* Al2O3 in R-3c, corundum-type structure, in biaxial tension in (11-20), equal strains in the plane, free along its normal: r2SCAN meta-GGA length of the most stretched Al–O bond at 0% biaxial strain 1.967 Å, length of the most stretched Al–O bond at 0.8% biaxial strain 1.983 Å, length of the most stretched Al–O bond at 2% biaxial strain 2.007 Å, length of the most stretched Al–O bond at 4% biaxial strain 2.054 Å, length of the most stretched Al–O bond at 6% biaxial strain 2.106 Å, length of the most stretched Al–O bond at 8% biaxial strain 2.171 Å